Q: What does r2SCAN on r2SCAN+rVV10 geometries give for a free-standing TiO2(110) thin film (rutile, P42/mnm, 6 cation layers) (2×1 cell, bare, doped with 2 N for O and 1 O vacancy per 38 Å² cell, dopants in the second cation layer) (remark: the same calculation in r2SCAN+rVV10 missed its lab check)?
A: The segregation energy from the film's middle (negative if favorable) is -0.016 eV per N.